{"formula": "tetragonal GeO2", "case": "H at an interstitial site neighboring a vacant O site, q = +1", "xc": "r²SCAN", "remark": "such values missed their lab check; the H fills the vacancy", "initial-state Ge 2p core-level binding-energy shift relative to the perfect crystal, averaged over 2 atoms 1.9 Å from the defect center [eV]": 0.58, "initial-state Ge 2p core-level shift ΔEB with respect to the perfect crystal for the atom at 2.2 Å from the defect centre [eV]": 0.62, "initial-state O 1s core-level shift ΔEB with respect to the perfect crystal for the atom at 2.4 Å from the defect centre [eV]": 0.57, "initial-state O 1s core-level binding-energy shift relative to the perfect crystal, averaged over 4 atoms 2.6 Å from the defect center [eV]": 0.44, "initial-state O 1s core-level binding-energy shift relative to the perfect crystal, averaged over 4 atoms 2.7 Å from the defect center [eV]": 0.56, "initial-state O 1s core-level binding-energy shift relative to the perfect crystal, averaged over 2 atoms 2.9 Å from the defect center [eV]": 0.36}